Simulation summary

[DLPNO-CCSD(T)/CBS//B3LYP-D4 plus ωB97M-V/SMD solvation with no outer waters] 2-electron reduction of aqueous [TeO2F(OH)3]²⁻, with uptake of 2 H⁺, to [TeO2F(OH)]²⁻ and 2 H2O (remark: the same calculation in ωB97M-V/SMD missed its lab check; the method's mean absolute error on like measurements is 0.29 V): standard electrode potential relative to the standard hydrogen electrode (SHE) = 1.00 V
[DLPNO-CCSD(T)/CBS//B3LYP-D4 plus ωB97M-V/SMD solvation with no outer waters] the aqueous half-reaction [PtCl(OH)4(H2O)]⁻ + 2 H⁺ + 2 e⁻ ⇌ [PtCl(OH)2(H2O)]⁻ + 2 H2O (remark: the same calculation in ωB97M-V/SMD missed its lab check; the method's mean absolute error on like measurements is 0.29 V): standard electrode potential relative to the standard hydrogen electrode (SHE) = 1.04 V